First-principles data

Within DFT (PBEsol), Co$_{2}$FeMn (space group No. 44) ((001)-plane biaxial strain: -2.4%) is found to have a distance from Fe to its farthest first-shell neighbor of 2.823 Å and a (001) out-of-plane strain of 1.148 %.

Within DFT (r2SCAN), a 2D sheet of W$_{3}$S$_{5}$Te (biaxially strained in plane by +1.5%) (remark: doubtful) is found to have a CBM depth below vacuum of 3.55 eV.

ScBSb$_{2}$ (space group No. 51) was studied in rev-vdW-DF2, where its electronic density of states near the Fermi level (within about 0.2 eV) equals 0.811 states/eV per atom.

In5PSb4 (space group R3m) was studied in PET-OMat-S (machine-learned potential), where its B$_{0}$ equals 40 GPa.

Within DFT (PBEsol), BiInLi$_{2}$S$_{4}$ (space group No. 12) is found to have a ⟨d⟩ from the In site to its 6 NNs of 2.653 Å.

Within PBE0@PBE, Al$_{3}$YN$_{4}$ (space group No. 65) is found to have a calculated band gap of 3.66 eV.

Within HSE06@PBE, Al1 Ga1 In2 O6 (space group R3, No. 146) is found to have a calculated band gap of 3.82 eV.

Within PW91, ordered W$_{0.5}$Mo$_{0.5}$N (space group No. 164) (biaxially strained by -1.5% in the (0001) plane, cell otherwise fixed) is found to have an electronic density of states near the Fermi level (within about 0.2 eV) of 0.440 states/eV per atom and a Fermi velocity averaged over the Fermi surface of 7.381 10⁵ m/s.

Cr$_{4}$CN$_{3}$ (space group No. 65) was studied in DFT (LDA), where its electronic density of states near the Fermi level (within about 0.2 eV) equals 0.914 states/eV per atom, its near-E$_{F}$ spin polarization equals 22.54 % and its maximum atom-resolved spin moment equals 1.417 μB.

Within DFT (PBEsol), SnInPt (space group No. 123) is found to have an E$_{f}$ of -0.50 eV/atom.

TiMnNa$_{2}$F$_{8}$ (space group No. 82) was studied in PBE+U, where its E$_{f}$ equals -3.26 eV/atom.

RuTe$_{2}$ (space group No. 205) was studied in DFT (PBE), where its softest optical mode frequency at q = 0 (negative if unstable) equals 94.95 cm-1.